Computed values

Crystal; Space group; System; Theory; Remark; Result
TaCl₅* + AlI₂* → TaCl₄* + AlClI₂* step on the (110) surface of Al₃Ta with Al termination; -; -; rev-vdW-DF2; -; "r(Ta···Cl) of the scissile bond in the transition structure 3.01 Å; r(Cl···Al) of the newly forming bond in the transition structure 2.41 Å; modulus of the imaginary harmonic frequency of the transition structure on a rigid slab 31 cm-1; net atomic Bader charges summed over the adsorbate in the transition state -2.23 e; ZPE correction to the forward barrier -0.01 eV"
gaseous ClO3; -; name: chlorine trioxide; binary-encounter-Bethe (BEB) theory on Hartree-Fock orbitals with an ωB97M-V threshold; not checked against measurements; "electron collisional ionisation rate coefficient in a Maxwellian plasma with kT_e = 2 eV 2.2e-17 m³/s; electron collisional ionisation rate coefficient in a Maxwellian plasma with kT_e = 3 eV 3.1e-16 m³/s; electron collisional ionisation rate coefficient in a Maxwellian plasma with kT_e = 5 eV 3.2e-15 m³/s; electron collisional ionisation rate coefficient in a Maxwellian plasma with kT_e = 10 eV 2.5e-14 m³/s"
ScRh₆P₄; P-6; r2SCAN-relaxed structure; DFT-r2SCAN; -; "a-axis ρ₀λ figure of merit in the constant-mean-free-path approximation 62.5 ×10⁻¹⁶ Ω m²; ρλ along the c axis at constant λ 16.4 ×10⁻¹⁶ Ω m²; resistivity-mean free path product ρλ in the constant-λ approximation (from the orientationally averaged conductivity) 32.3 ×10⁻¹⁶ Ω m²"
the reaction SiH3* → SiH2* + H* on Mo(111); -; -; harmonic transition-state theory on r²SCAN+rVV10//rev-vdW-DF2; the same calculation in rev-vdW-DF2 missed its lab check on barriers; "log10 of the forward rate coefficient in s⁻¹ at 200 °C 10.9; log10 of the forward rate coefficient in s⁻¹ at 300 °C 11.3; log10 of the forward rate coefficient in s⁻¹ at 400 °C 11.6; log₁₀(k_−1/s⁻¹), reverse step, per site with θ = 1 for each reacting adsorbate, T = 300 °C 8.3"
(2×2)-O_hcp/Ru(0001) at θ_O = 0.25; -; C atom (bonded to 2 F and C, and to O of the surface) of intact adsorbed hexafluorobutadiene, adsorption density 0.99 nm⁻²; r²SCAN ΔSCF on r²SCAN+rVV10 geometries; "its lab check passed, but had no case like this; at best metastable, as a reacted form is lower; a bond of the surface opens"; Fermi-referenced C 1s XPS binding energy calibrated to a single measured peak 289.94 eV
InGaZnO₄ with an amorphous structure; -; "Ga atom (bonded to 4 O; 3.70 Å from the defect) at interstitial H (charge -1; as H on metal; nearest metals Zn at 1.6 Å, Zn at 1.7 Å, In at 3.2 Å, In at 3.2 Å and Ga at 3.3 Å)"; HSE06 on r²SCAN geometries; "such values missed their lab check; a learned potential made the glass; usually not the lowest form at this charge"; ⁷¹Ga QCC (C_Q) 23.9 MHz
reaction Ru(Me-amd)2(CO)2(g) → Ru(s) + 9/2 C(s) + CO2(g) + 2 N2(g) + 9/2 CH4(g); -; Me-amd: N,N'-dimethylacetamidinate; rev-vdW-DF2; this method missed its lab check, putting depositions too far uphill; "ΔE_elec of reaction -3.36 eV; reaction free energy at 200 °C with each gas at 1 bar -7.67 eV; reaction free energy at 300 °C with each gas at 1 bar -8.46 eV; reaction free energy at 400 °C with each gas at 1 bar -9.24 eV"
CH₃O* → HCHO* + H* on Co(0001); -; -; r²SCAN+rVV10//rev-vdW-DF2; the same calculation in rev-vdW-DF2 missed its lab check; transition-state energy relative to the adsorbed reactant 0.94 eV
baddeleyite-type hafnium oxide; -; Au dopant on a Hf site (AuHf), M_tot = 0 μ_B at q = +1, M_tot = 1 μ_B at q = 0, metastable state at q = 0; DFT-HSE06; "one charge is never the lowest (negative U); the host also self-traps holes; such barriers missed their lab check, and real ones can be far lower"; "classical hole-capture energy barrier from the crossing of the configuration-coordinate curves, initial charge 0 0.05 eV; nonradiative hole capture barrier in the Marcus approximation, charge state 0 before capture 0.03 eV"
dissociative (e,2e) ionization of gas-phase In(NCO)₃ to NCO⁺ and neutral In(NCO)₂; -; -; ωB97M-V//ωB97X-D3(BJ); not checked against measurements; thermochemical reaction threshold ΔE(0 K) 15.21 eV
the gas-phase dissociative electron attachment e⁻ + AlBr2I → AlBr2⁻ + I; -; -; CCSD(T)//ωB97X-D3(BJ); not checked against measurements; thermochemical reaction threshold ΔE(0 K) 0.87 eV
gaseous ScBr⁻; -; doublet, anion of: scandium monobromide; ωB97X-D3(BJ); -; "ZPE 0.015 eV; harmonic vibrational frequency 240 cm-1"
adsorbed SiH₂Cl on the silicon-terminated (111) surface of CoSi₂ already bearing 5.4 SiCl per square nanometer; -; in-plane cell area 1.12 nm²; RPBE//rev-vdW-DF2; the same calculation in rev-vdW-DF2 missed its lab check on clean surfaces; "formation energy w.r.t. SiH₄(g) + HCl(g) + H₂(g) -0.62 eV; ΔE_ads relative to the clean surface (positive = weaker adsorption) 0.47 eV"
clean (010) face of orthorhombic NiSi (Pnma, shortest axis b); -; reacted CF2 (split into CF (on Ni and Si) and F (on Si)), adsorption density 0.89 nm⁻²; r²SCAN on r²SCAN+rVV10 geometries; "the thin slab distorts; the surface is metastable, as it has a lower form; other products may be lower"; post-adsorption work function φ 5.24 eV
SiH3(NMe2) adsorbed on fluorinated bixbyite In2O3(111), with 3.4 bridging F per nm²; -; coverage 0.56 per nm², reacted: split into SiC2H8N (on In and O) and H (on O), 1 Si-H bond opened; RPBE-D3//r²SCAN+rVV10; "not checked against measurements; electrons probably enter the slab's conduction band, so it's sensitive to the cell and method; other products may be lower"; reactive adsorption energy from the gas (negative if exothermic) -1.70 eV
fcc Rh Σ5 (310)[001] symmetric tilt grain boundary with S segregant; -; interstitial site, solute coverage 1.09 atoms/nm²; PBEsol + Landauer transport; "the same calculation in r2SCAN missed its lab check on pure metals' clean boundaries; may not be converged"; "increase in resistance-area product over the clean boundary -0.012 fΩ m²; resistance-area product 0.531 fΩ m²; average probability of electron reflection 55.5 %; Landauer conductance per unit cross-sectional area 1.045 ×10¹⁵ S/m²"
amorphous In-Zn-O with In:Zn = 2:1; -; "In atom (neighbours O at 2.09, 2.13 and 2.15 Å; H at 2.02 Å; nearest metal Zn at 2.96 Å; 1.73 Å from the defect) with the most spin in its sphere at an O vacancy holding one H (charge 0; as H on metal; the missing O was bonded to 3 In; nearest metals In at 1.7 Å, Zn at 2.4 Å, In at 2.5 Å, Zn at 2.5 Å and Zn at 3.2 Å)"; DFT-r2SCAN; "not checked against measurements; a learned potential made the glass; the structure isn't a minimum in HSE06; it may ionize in a larger cell; this method's Ga and In couplings were 30 to 70% too small in two measured radicals; the isotropic part lacks core polarization; this form is never the stable one in HSE06"; "¹¹⁵In isotropic hyperfine coupling constant 3365 MHz; weakest principal hyperfine coupling to the indium-115 nucleus 3254 MHz; ¹¹⁵In HFCC (intermediate-magnitude principal component) 3262 MHz; principal ¹¹⁵In hyperfine coupling constant of greatest magnitude 3579 MHz"
the gas-phase reaction Si(CH3)3(OCH3) + cyclo[OSiH2OSiH2] → Si(CH3)3(OSiH2OSiH2OCH3); -; "second reactant: a molecular model of a siloxane ring of two Si; surface modeled: silica"; ωB97X-D3(BJ); -; "length of the reacting Si–O bond in the first reactant 1.66 Å; first-reactant Mayer bond order for the Si–O bond that undergoes reaction 1.12; Hirshfeld stockholder charge of the first reactant's silicon atom 0.43 e; reacting Si-O bond distance in reactant 2 1.68 Å; Mayer bond index for the Si-O bond that reacts in the second reactant 1.06; partial atomic charge (Hirshfeld) on the reacting silicon of the second reactant 0.5 e"
ZrF₄ on hydroxylated α-Al₂O₃(0001) with 15.3 bridging OH per nm²; -; molecular adsorption, coverage 0.73 nm⁻²; HSE06-D3//r²SCAN+rVV10; not checked against measurements; Ead (negative values indicate attraction to the surface) -2.39 eV
silver; Fm-3m; La replacing Ag at the peak of the γ-surface path for a 1/6[11-2] displacement on (111); RPBE on r²SCAN geometries; not checked against measurements; ΔE_seg (site adjacent to the fault plane, nearest position, negative = segregation favored) -0.133 eV
GaN(10-10), with one F on each top Ga and one H on each top N; -; "surface Ga atom (bonded to 4 N; 2.5 Å below the surface's top heavy atom; one of 6 alike)"; r²SCAN+rVV10; -; "minimum Ga–N bond length 1.93 Å; d_max(Ga–N) 1.95 Å"
amorphous In-Ga-O with In:Ga = 2:1; -; "Ga atom (neighbours O at 1.84, 1.85, 1.90 and 2.00 Å; nearest metal In at 3.03 Å; 1.97 Å from the defect) at an O vacancy (charge +1; the missing O was bonded to 1 In and 2 Ga; nearest metals Ga at 2.0 Å, In at 2.1 Å, Ga at 2.6 Å, Ga at 2.9 Å and In at 3.6 Å)"; HSE06 on r²SCAN geometries; "a learned potential made the glass; the structure isn't a minimum in HSE06; it may ionize in a larger cell; this form is never the stable one in HSE06"; "integrated s spin density within the atom's PAW sphere 0.029 electrons; p-projected spin density integrated over the atomic PAW sphere 0.025 electrons; d contribution to the atomic spin moment inside the PAW sphere 0.011 electrons"
Pca2_1 ZrO₂ (001) slab in vacuum (6 cation layers); -; polar c axis, 1 HF adsorbed on each surface per 27 Å² cell, surfaces labeled by the as-cut polarization; r²SCAN+rVV10; "not checked against measurements; the film left that phase as it relaxed, and what it became depends on the search"; "mean cation–F bond length for 2-coordinate F on the negatively polarized surface 2.14 Å; average Bader charge of 2-fold cation-coordinated fluorine at the negatively polarized surface -0.76 e; mean cation–O bond length for 2-coordinate O on the negatively polarized surface 1.98 Å; average Bader charge of 2-fold cation-coordinated oxygen at the negatively polarized surface -1.22 e; mean cation–O bond length for 3-coordinate O on the negatively polarized surface 2.11 Å; average Bader charge of 3-fold cation-coordinated oxygen at the negatively polarized surface -1.32 e"
5-coordinate surface site on α-AlF₃(01-12); -; reaction Al* + F* + HI(g) → AlI* + HF(g) at a top Al atom (originally bonded to 5 F), surface area of 1.92 nm² per cell; ωB97M-V//r²SCAN+rVV10; "not checked against measurements; a state may be metastable"; reaction energy for uptake of the ligand 0.97 eV